1. ordered Ba0.5Sr0.5Se0.5Te0.5 [R3m, #160]: WC volume 35.6 Å³ per atom
2. CsVOCl4 [C2, #5]: DFT (r2SCAN) energy of formation -1.87 eV per atom
3. V5Ni [Cmmm, #65], at 6 GPa: hybrid DFT (HSE06) calculated band gap 0.00 eV
4. Cs2RbCl3 [P-3m1, #164]: AM05 calculated band gap 4.95 eV
5. BaCaMgTe3 [Cmcm], +3% biaxial strain in the (100) plane, other dimensions held: DFT (r2SCAN) static permittivity 12.6
6. CaSnO3 [R-3], -3% uniaxial strain along [11-20]: DFT-LDA energy relative to the unstrained cell 6.277 meV/atom, uniaxial stress, positive in tension -4.938 GPa
7. NiPtH6 [R-3, #148]: DFT (PBEsol) energy of formation 0.07 eV per atom
8. Ta2VCo2Mo [C2/m, #12]: hybrid DFT (HSE06) energy of formation 0.09 eV per atom
9. MoRh2 [Immm]: DFT-LDA density of states within about 0.2 eV of the Fermi level 1.087 states/eV per atom, mean Fermi velocity 3.831 10⁵ m/s
10. In4Ga3N3As4 [R3m, #160]: PET-OMAD-S (machine-learned potential) volume 20.1 Å³ per atom
11. Cs2TiTeO6 [Fm-3m, #225]: MACE-MPA-0 (machine-learned potential) (remark: without LO-TO splitting) top optical phonon 531 cm⁻¹
12. ordered CaCuSi0.5Ge0.5 [P-6m2, #187]: HSE12+SOC (remark: doubtful: it relaxed to a cell whose proportions differ from the given one's by over 8%; without LO-TO splitting) top optical phonon 295 cm⁻¹
13. Y2TiNiCu2Al3 [Amm2, #38]: HSE12s volume 17.6 Å³ per atom
14. Au2In [Cmc21]: PET-OMat-S (machine-learned potential) (remark: doubtful: it relaxed to a cell whose proportions differ from the given one's by over 8%) bulk modulus 84 GPa
15. Cu2ZnSnS4 (CZTS) [I-4, #82], +2% uniaxial strain along [001]: GW (G0W0@r2SCAN) calculated band gap 0.85 eV
16. InGa2 [Fd-3m, #227]: hybrid DFT (HSE06) (remark: doubtful: it includes the strain energy of another functional's geometry) energy of formation 0.07 eV per atom